Formula & Symmetry & System & Functional & Remark & Result \\
\hline
gas-phase dissociation As(tBu)Cl2⁻ → As(tBu)Cl + Cl⁻ & - & - & ωB97M-V//ωB97X-D3(BJ) & not checked against measurements & dissociation energy at 0 K 1.02 eV \\
gas-phase reaction In(CH2Ph)Cl2 → InCl2 + CH2Ph & - & - & CCSD(T)//PBE0-D3(BJ) & not checked against measurements & bond dissociation enthalpy at 298 K 212.5 kJ/mol \\
a-SiCN:H with 21 at.% H (modeled as Si$_{46}$N$_{32}$C$_{26}$H$_{28}$) & - & reaction Si-C + H2O → Si-OH + H-C of one molecule with one Si-C bond, at one 1.91 Å bond picked for a low product, with the attacked Si bonded to 2 N and 2 C, and the leaving C to 1 H and 3 Si at angles of 84°, 114° and 122° to the bond & PBE0-D3(BJ) on r2SCAN+rVV10 geometries & barely checked against measurements; the glass is a bond-switching model; this glass's gap and easiest reactions may be those of defects; probably about 0.2 eV too low, to judge by coupled cluster on molecules & transition-state energy (relative to the free gas and the empty glass) 0.99 eV; activation barrier (from the molecule's lowest state beside the bond) 1.63 eV \\
bare amorphous Al2O3 & - & F atom (bonded to H, and to Al of the surface; donating an H bond to O) of intact adsorbed HF, coverage 0.90 per nm² & r2SCAN+rVV10 & one small patch, and a learned potential made the glass; at best metastable, as a reacted form is lower & bond length F-H 1.01 Å; bond length F-Al (to the surface) 2.06 Å; hydrogen-bond length from H to its acceptor (donated to O) 1.53 Å; height above the adsorbate-free surface's top heavy atom -0.5 Å \\
acid dissociation equilibrium [Hf(OH)(H$_{2}$O)$_{7}$]³⁺ ⇌ [Hf(OH)$_{2}$(H$_{2}$O)$_{6}$]²⁺ + H⁺ in water & - & - & r2SCAN-D4/SMD//B3LYP-D4 with no outer waters and a literature proton hydration energy & the same calculation in ωB97M-V/SMD missed its lab check; the method's mean absolute error on like measurements is 4.0 log units & pKa at 25 °C -1.5 \\
surface reaction RhCl(CO)$_{2}$_ads → Rh(CO)$_{2}$_ads + Cl_ads on Rh(111) with 23.8 × 10¹⁴ cm⁻² of preadsorbed B & - & 1.01 nm² cell & harmonic transition-state theory on r2SCAN+rVV10//rev-vdW-DF2 & the same calculation in rev-vdW-DF2 missed its lab check on clean surfaces' barriers; the surface itself rearranges; an adsorbed state may be short-lived; it may split as it lands; the layer has a lower arrangement that the search missed; the barrier may be too high, as the path starts above the reactants' lowest state; the saddle has no imaginary mode on a rigid slab; the layer rearranges into a lower form than its reference; the slab's lower magnetic state isn't used; may be too fast, as any rise to the separated fragments isn't counted & log10 of the forward rate constant in s⁻¹ (200 °C) 7.7; log10 of the forward rate constant in s⁻¹ (300 °C) 8.6; log10 of the forward rate constant in s⁻¹ (400 °C) 9.1 \\
gaseous SiMe2(vinyl) & - & name: dimethyl(vinyl)silicon & binary-encounter-Bethe (BEB) theory on Hartree-Fock orbitals with an ωB97M-V threshold & not checked against measurements & total electron-impact ionization cross section at 50 eV 13.7 Å²; total electron-impact ionization cross section at 70 eV 14.3 Å²; total electron-impact ionization cross section at 100 eV 13.6 Å²; total electron-impact ionization cross section at 200 eV 10.5 Å²; total electron-impact ionization cross section at 500 eV 6.02 Å²; total electron-impact ionization cross section at 1000 eV 3.62 Å² \\
clean C54-TiSi$_{2}$(001) & - & C atom (bonded to 3 H and Al, and to Ti of the surface; one of 3 alike) of intact adsorbed AlMe3, coverage 0.64 per nm² & r2SCAN on r2SCAN+rVV10 geometries & the thin slab distorts; the surface is metastable, as it has a lower form; a bond of the surface opens & Bader charge of C (ground state) -0.80 e; Bader charge of C (with the core hole, counting its charge) -1.41 e; adsorbate's gain of Bader electrons with the core hole (which overstates the charge transfer) 0.44; range of the initial-state C 1s shifts over the like atoms (highest less lowest) 0.19 eV \\
gas-phase reaction NbH3Cp2 → NbH2Cp2 + H & - & - & optB88-vdW//PBE0-D3(BJ) & not checked against measurements & reaction enthalpy at 298 K 261.2 kJ/mol \\
α-cristobalite SiO$_{2}$(101) with a single-silanol density of 4.9 nm⁻² & - & band of the symmetric C-H stretch of CH3 bonded to O (2 modes per cell) at the reacting site after the step O-H* + Si(nPr)(OMe)3 → O-Si(nPr)(OMe)2* + MeOH, 1.6 nm² cell & r2SCAN+rVV10 & the product may have lower forms & mean length of the stretching bonds 1.093 Å; Cartesian force constant between the bond's two atoms (along the bond) 29.8 eV/Å² \\
Hf & P6$_{3}$/mmc, #194 & H–vacancy complex, vacancies in equilibrium, under 1 bar of H2, if no compound forms & RPBE on rescaled r2SCAN geometries & not checked against measurements & log10 of the solubility in H atoms per host atom (100 °C) -24.7; log10 of the solubility in H atoms per host atom (400 °C) -14.9; log10 of the solubility in H atoms per host atom (800 °C) -10.3 \\
β-Si$_{3}$N$_{4}$ & - & interstitial Pt atom, in its lowest form at each charge & r2SCAN & not checked against measurements & relaxation volume (charge -2, Fermi level at the valence band top) 4.8 Å³; relaxation volume (charge -2, Fermi level at the conduction band bottom) 0.2 Å³; slope of the formation energy with tensile biaxial strain in the (001) plane (charge -2, Fermi level at the valence band top) -41 meV/%; slope of the formation energy with tensile strain under uniaxial stress along [100] (charge -2, Fermi level at the valence band top) -12 meV/% \\
amorphous HfO2 with 6.7 OH per nm² & - & reaction [C4H12NSi]* + Ru(tmm)(CO)3 → [C4H12NSi]Ru(tmm)(CO)2* + CO (Ru(tmm)(CO)3 = tricarbonyl(trimethylenemethane)ruthenium) at a full inhibitor layer of bis(dimethylamino)dimethylsilane (bound by SiMe2(NMe2)2 + H* → SiC4H12N* + C2H7N; 1.7 per nm²), less one molecule per cell,, 1.19 nm² cell, gas at 10 Pa & transition-state theory on rev-vdW-DF2//r2SCAN+rVV10 & not checked against measurements; an unconfirmed saddle; one patch of a glass that a learned potential made; with estimated vibrations & log10 of the rate constant of the reaction from the adsorbed state in s⁻¹ (250 °C) -10.9 \\
amorphous InGaZnO4 of low density (5.24 g/cm³) & - & O atom (bonded to 2 In and 1 Ga; to 1 In, 1 Ga and 1 Zn without the defect; 3.19 Å from the defect) at an O vacancy (charge +2; the missing O was bonded to 2 In and 2 Zn; nearest metals In at 2.0 Å, Zn at 2.2 Å, Zn at 2.3 Å, Ga at 3.4 Å and Ga at 3.8 Å) & LAK on r2SCAN geometries & such values missed their lab check; a learned potential made the glass; includes a lasting rearrangement of the glass & quadrupole coupling C_Q of ¹⁷O 4.00 MHz \\
gas-phase reaction Ru(C2H5)Cp(CO) + Si(OOH)(OSiH3)3 → RuH(OOSi(OSiH3)3)(C2H5)Cp(CO) & - & second reactant: a molecular model of a hydroperoxide; surface modeled: silica & r2SCAN-D4//ωB97X-D3(BJ) & not checked against measurements & activation enthalpy at 298 K (from separated reactants, singlet path) 22.1 kJ/mol \\
L21 Pd$_{2}$HfAl & - & r2SCAN structure & r2SCAN + Boltzmann transport with a constant mean free path & not checked against measurements; the lattice has imaginary phonons at 295 K in one or more functionals & transverse orbital magnetoresistance Δρ/ρ (averaged over three axes, with field times mean free path at 100 T nm) 1.3 %; transverse orbital magnetoresistance Δρ/ρ (averaged over three axes, with field times mean free path at 1000 T nm) 42 %; longitudinal orbital magnetoresistance Δρ/ρ (averaged over three axes, with field times mean free path at 100 T nm) 0.76 %; longitudinal orbital magnetoresistance Δρ/ρ (averaged over three axes, with field times mean free path at 1000 T nm) 12 % \\
gaseous AlMe(NEtMe) & - & name: (ethylmethylamido)(methyl)aluminium & binary-encounter-Bethe (BEB) theory on Hartree-Fock orbitals with an ωB97M-V threshold & not checked against measurements & electron-impact ionization rate coefficient (Maxwellian electrons, kT = 2 eV) 9.9e-16 m³/s; electron-impact ionization rate coefficient (Maxwellian electrons, kT = 3 eV) 5.4e-15 m³/s; electron-impact ionization rate coefficient (Maxwellian electrons, kT = 5 eV) 2.7e-14 m³/s; electron-impact ionization rate coefficient (Maxwellian electrons, kT = 10 eV) 1.3e-13 m³/s \\
gaseous MoF4(NH2) & - & name: amidotetrafluoromolybdenum & ωB97X-D3(BJ) & - & shortest Mo-F distance (center to ligand) 1.823 Å; longest Mo-F distance (center to ligand) 1.881 Å; Mo-N distance 1.859 Å; smallest F-Mo-F angle 90 degrees; largest F-Mo-F angle 178 degrees; smallest F-Mo-N angle 89 degrees \\
gaseous Co(OMe)⁻ & - & quartet, anion of: methoxocobalt & PBE0-D3(BJ)//ωB97X-D3(BJ) & the doublet is spin-contaminated, so the true gap may differ much & electronic energy of the doublet relative to the quartet 0.60 eV \\
aqueous cleavage of the Si-O bond of Si(OH)3-OCH3 (a cluster model of deposited SiO2) by water & - & 3 further explicit waters, in pure water, associative path & ωB97M-V/SMD//B3LYP-D4 & this method missed its lab check & gas-phase electronic part of the Gibbs energy barrier at 25 °C 35.5 kJ/mol; continuum solvation part of the Gibbs energy barrier at 25 °C -3.9 kJ/mol; zero-point part of the Gibbs energy barrier at 25 °C 7.1 kJ/mol; thermal enthalpy part of the Gibbs energy barrier at 25 °C -6.5 kJ/mol; entropic (-TΔS) part of the Gibbs energy barrier at 25 °C 56.5 kJ/mol \\
Na–Ta pair (neutral atoms, isolated) & - & lowest electronic state found, head-on collision, by centre-of-mass energy & scalar-relativistic Hartree-Fock & not checked against measurements & distance of closest approach (at 300 eV) 0.738 Å; distance of closest approach (at 1000 eV) 0.525 Å; distance of closest approach (at 3000 eV) 0.3603 Å \\
gas-phase dissociation HfMeF2⁻ → HfF2 + CH3⁻ & - & - & ωB97M-V//ωB97X-D3(BJ) & not checked against measurements; the spin-orbit correction may lower a closed shell slightly too much & dissociation energy at 0 K 3.79 eV \\
bare W(110) & - & HfI4 adsorbed on a full inhibitor layer of butanethiol (bound by BuSH → C4H9* + S* + ½ H2; 2.7 per nm²), 1.48 nm² cell, gas at 10 Pa & transition-state theory on r2SCAN+rVV10 & not checked against measurements; with estimated vibrations & log10 of the equilibrium fractional coverage by the intact molecule, ignoring reactions (250 °C) -8.2 \\
clean m-ZrO$_{2}$($\bar{1}$11) & - & recoil ejection of O from the surface, kick along the outward normal to the O atom, which has 3 O-Zr bonds to the surface and lies 0.45 Å below the highest atom, 1.33 nm² cell at 0 K & r2SCAN & - & mean length of its O-Zr bonds to the surface (before the kick) 2.16 Å; Bader charge of the kicked O (before the kick) -1.32 e; mean Bader charge of the Zr bonded to it (before the kick) 2.63 e \\